Q: What does HISS give for Rh7Co (Fm-3m) (remark: not the ground state)?
A: The elastic stiffness constant C44 is 187.4 GPa, the largest atomic spin magnetic moment is 2.586 μ_B, the Poisson's ratio (Voigt–Reuss–Hill average) is 0.261, the aggregate compressional wave velocity VP is 6.207 km s⁻¹, the S-wave velocity of the polycrystalline material is 3.528 km s⁻¹ and the Debye temperature ΘD from the average sound velocity is 491.8 K.

Q: What does HSE06+D3 give for C8H4N2S2 (P21/c) (remark: doubtful)?
A: The average electron effective mass is 3.43 m_0.

Task: estimate the GGA-PBEsol result for In3GaAs2Sb2 (Pmm2).
Answer: bulk modulus B 51 GPa

Q: What does r²SCAN give for CuBSSe (Cc) (+0.8% biaxial strain in the (100) plane)?
A: The cell volume per atom is 15.6 Å³/atom.

Q: What does r2SCAN+D3(BJ) give for TiSn3S8 (P3m1) (remark: doubtful)?
A: The average electron effective mass is 1.13 m_0.

Task: estimate the GGA-PBEsol result for Cr6In6P2N (C2/m).
Answer: electronic DOS in a window of about ±0.4 eV centered on the Fermi energy 0.910 states/eV per atom, spin polarisation in the vicinity of the Fermi level 8.13 % and largest atomic spin magnetic moment 0.877 μ_B

Q: What does r2SCAN+D4 give for C6Br8O4 (P-1) (at 3 GPa)?
A: The reciprocal of the direction-averaged inverse hole effective mass is 2.060 m_0.

Q: What does vdW-DF-cx give for Ir2Si (Fm-3m)?
A: The S-wave velocity of the polycrystalline material is 2.025 km s⁻¹ and the Debye temperature ΘD from the average sound velocity is 277.6 K.

Task: estimate the PBE0 result for GaAl4N2P3 (I-4m2) (+1% uniaxial strain along [001]).
Answer: calculated Eg (direct) 1.208 eV

Q: What does B3LYP give for In2AlP2As (Cm)?
A: The calculated VBM–CBM gap is 1.98 eV.

Q: What does evGW0@r2SCAN give for Ba3TiO5 (P-43m)?
A: The calculated Eg (direct) is 3.705 eV.

Q: What does AM05 give for La2Pt2Pd2P3 (I-4m2) (remark: doubtful: it includes the strain energy of another functional's geometry)?
A: The ΔEf is -1.18 eV atom⁻¹.